Crystal & Symmetry & System & Functional & Remark & Lowest ω_opt(Γ) (< 0 if imaginary) [1/cm] \\
\hline
LaCoZn6 & P4/mmm & - & HSE03 & not the ground state & 35.96 \\
InGa6N7 & R3m & - & MACE-MPA-0 (machine-learned potential) & - & 53.85 \\
Fe6CoAl & P4/mmm & - & SevenNet-l3i5 (machine-learned potential) & - & 83.49 \\
W4V3 & R-3m & - & SevenNet-0 (machine-learned potential) & - & 71.36 \\
C16H12N2O8PtS4 & P-1 & under 2 GPa & r2SCAN+D3(BJ) & - & 64.22 \\
Cu5Co7 & P3m1 & - & PET-OMat-S (machine-learned potential) & - & 30.86 \\
ordered Sn3.5Si0.5Pb3 & R3m & - & PET-MAD-S 1.6 (machine-learned potential) & - & 14.90 \\
PtCu3Al & Imm2 & - & MACE-MPA-0 (machine-learned potential) & - & 86.94 \\
CdBr2 & - & 2D sheet, uniaxial strain of -1% in the sheet plane, transverse to the shortest primitive vector & BLYP & - & 61.84 \\
BaSrHg2P2 & P-3m1 & - & DFT (LDA) & - & 56.02 \\
CuCo & Pmma & - & DFT-r2SCAN & - & 60.41 \\
C10H2CuF12O4 & P-1 & at 1 GPa & rVV10 & - & 35.30 \\
C4H5N3Se & P-1 & under 4.5 GPa & PET-OMat-S+D3(BJ) (machine-learned potential) & - & 88.60 \\
CO2 & P42/mnm & at 4 GPa & r2SCAN+rVV10 & - & 149.6 \\
MnCoTiSi2 & I-4m2 & - & DFT (LDA) & - & 157.5 \\
VMoPt8 & P4/m & - & DFT-PBEsol & - & 83.34 \\